HISS predicts that Sn3NO4F3 (R3) (at 10 GPa) has a calculated direct band gap of 2.371 eV.
HISS gives Co2Si (dicobalt silicide) (Fm-3m, cubic) (remark: doubtful) a magnetization M of 0.4 μB/atom.
PET-OMAD-S (machine-learned potential) gives VTa4MoC6 (P-3m1) a GH of 159.8 GPa, an aggregate Young's modulus Y (VRH) of 408.0 GPa, an elastic constant C11 of 507.0 GPa, an elastic constant C12 of 180.7 GPa, an elastic constant C13 of 227.9 GPa and an elastic constant C33 of 449.1 GPa.
r2SCAN+D3(BJ) gives Pt5Se6Te4 (P3m1) (at 1.5 GPa) (remark: without LO-TO splitting) a maximum zone-center phonon frequency (no LO-TO splitting) of 210 cm^-1.
r2SCAN predicts that IrCu7 (Fm-3m, cubic) has a λe-ph of 0.155 and an electron mean free path (EMFP) at 300 K of 16.45 nm.
PBEsol predicts that Hf4PdHg (P4/mmm, tetragonal) has a bulk elastic modulus of 135 GPa.
r2SCAN gives V5RuSi2 (P-4m2, tetragonal) a resistivity ρ at 300 K of 50 μΩ·cm.
LDA predicts that La4NiIn3 (Pmm2) (remark: doubtful: it includes the strain energy of another functional's geometry) has an E_f of -0.4 eV atom⁻¹.
PBEsol predicts that ScCoNi2B2 (Cccm) has a transverse sound velocity vt of the polycrystalline aggregate of 4.572 km/s and a Debye temperature (elastic) of 699.4 K.
HSE06 gives ordered Sr0.75Ba0.25S (Cmmm, orthorhombic) a calculated band gap of 3.3 eV.
optB88-vdW gives TaRhPtMn (I-4m2, tetragonal) a magnetization M of 0.0 μB/atom.
PBEsol gives CaBi2S3O (Cm, monoclinic) a mean atomic volume of 24 A^3/atom.
PBEsol predicts that Rb2PbSb2 (Ibam, orthorhombic) has a mean atomic volume of 44 A^3/atom.
r2SCAN gives V3InC2 (P63/mmc) an E_f of -0.5 eV atom⁻¹.
r2SCAN+SOC gives Zr2Si (dizirconium silicide) (I4/mcm, tetragonal) (at the lattice parameters of Zr2Ge) a density of states within about 0.2 eV of the Fermi energy of 0.477 states/eV per atom.
PET-OMAD-S (machine-learned potential) predicts that ordered Hf0.25Zr0.75Al (Cm, monoclinic) has a GH of 62.42 GPa, an aggregate Young's modulus Y (VRH) of 155.9 GPa, a Poisson's ratio (Hill) of 0.249, a longitudinal wave velocity of the polycrystalline aggregate of 5.529 km/s, a transverse sound velocity vt of the polycrystalline aggregate of 3.196 km/s and a Debye temperature (elastic) of 395.7 K.